Computed values

Formula, Case, Method, Remark, Result
ZrO₂ with the monoclinic P21/c structure and 6.25% cationic substitution by Si, "epitaxially strained to the (111) plane of the polar phase at -1% biaxial strain, in its own lowest-energy orientation, single Zr₃₀Si₂O₆₄ SQS", r2SCAN+rVV10, the monoclinic phase is strongly distorted, mean BEC of Si 3.96 e; mean BEC of Zr 5.33 e; mean BEC of O -2.62 e
"polar orthorhombic (Pca21) HfO2 with Si on 6.25% of the cation sites, with the dopants filling adjacent cation planes in turn, normal to the polar phase's b axis", "stress-free, Hf30Si2O64 cell", r2SCAN+rVV10, -, mean BEC of Si 4.19 e; mean BEC of Hf 5.19 e; mean BEC of O -2.56 e
Hf₀.₅Zr₀.₅O₂ with the monoclinic P21/c structure and 6.25% cationic substitution by Si, "epitaxially strained to the (001) plane of the polar phase at -3% biaxial strain, in its own lowest-energy orientation, single Hf₁₅Zr₁₅Si₂O₆₄ SQS", r2SCAN+rVV10, the monoclinic phase is strongly distorted, mean BEC of Si 4.14 e; mean BEC of Hf 5.19 e; mean BEC of Zr 5.27 e; mean BEC of O -2.58 e